Calculated properties

formula	case	method	calculated bandgap energy [eV]
TaPO5	(100) thin film, slab thickness of about 10 Å, surface indexed in the ordered cell	DFT (PBEsol)	2.5